Calculated properties

PET-OMat-S (machine-learned potential) predicts that Ti4V2Ge5 (Ibam) has a mean atomic volume of 15 A^3/atom. TASK predicts that InAl3Te4 (P63mc) has a directionally averaged hole effective mass (harmonic mean) of 0.427 mₑ and a median photon energy hν for optical transitions of 5.466 eV. r²SCAN predicts that Cd3AsCl3 (Pm) has a directionally averaged hole effective mass (harmonic mean) of 0.303 mₑ, a modulus of rigidity (Hill average) of 6.21 GPa, a Hill-averaged Young's modulus of 16.16 GPa, a ν_VRH of 0.302 and a polycrystalline longitudinal sound velocity of 2.356 km s⁻¹. SevenNet-l3i5 (machine-learned potential) predicts that rhombohedral Ga1 Mn1 Pt1 Ru1 (R3m, rhombohedral) has an elastic tensor component C11 of 116.3 GPa, an elastic tensor component C12 of 219.5 GPa, an elastic tensor component C13 of 283.7 GPa, an elastic tensor component C33 of 39.70 GPa, an elastic tensor component C44 of -27.06 GPa and a highest zone-center phonon frequency of the computed cell of 187.2 cm⁻¹. PET-OMat-S (machine-learned potential) gives tetragonal Ge1 Ni2 Si1 (P4/nmm, tetragonal) (under biaxial strain of +1.5% in the (001) plane) a strain energy per atom of 3.885 meV per atom and an avg. in-plane stress (+ = tension) of 3.287 GPa. rSCAN predicts that monoclinic Cd3 Se1 Te4 Zn2 (Cm, monoclinic) has a theoretical minimum vertical band gap of 1.075 eV. GGA-PBEsol predicts that caesium silver bismuth chloride double perovskite (under biaxial strain of -2.25% in the (001) plane) has a directionally averaged hole effective mass (harmonic mean) of 0.347 mₑ, a strain energy per atom of 6.171 meV per atom and an avg. in-plane stress (+ = tension) of -1.484 GPa. LDA predicts that trigonal S1 Se1 Sn2 Te2 (P3m1, trigonal) has a N(E) within ~0.2 eV of EF of 0.560 states/eV per atom.